DFT results

| formula | space group | functional | electronic contribution to the dielectric constant | refractive index | Δn | R (below E_g) | α_el [Å³ per formula unit] |
|---|---|---|---|---|---|---|---|
| Sc2S3 | R-3 | HSE06 | 6.28 | 2.51 | 0.111 | 0.184 | 16.6 |